{"compound": "ordered In0.75Ga0.25P", "space_group": "No. 156", "method": "r²SCAN", "cell volume per atom [Å3/atom]": 24.4}
{"compound": "In2BAl2As5", "space_group": "No. 160", "method": "r²SCAN", "cell volume per atom [Å3/atom]": 23.3}